Calculated properties

crystal, symmetry, method, remark, formation energy from the elements [eV/atom]
YCr2Ga2C, P4/mmm, DFT (r2SCAN), -, -0.4
K2NaI3, "Immm, no. 71", hybrid DFT (HSE06), -, -1.6
CaCdO2, "R-3m, no. 166", DFT (PBEsol), -, -2.1
CoNiGeSi3, "R3m, no. 160", SevenNet-l3i5 (machine-learned potential), -, -0.4
ordered YTe0.5S0.5, "R3m, no. 160", r2SCAN+SOC, doubtful: it includes the strain energy of another functional's geometry, -2.0
AgCuIn2Se2Te2, "C2, no. 5", hybrid DFT (HSE06), -, -0.5
Hf2MoFe, "Fm-3m, no. 225", RPA@PBEsol, doubtful: it includes the strain energy of another functional's geometry, -0.1
LaIrAl5, "P4/mmm, no. 123", PET-OMAD-S (machine-learned potential), -, -0.6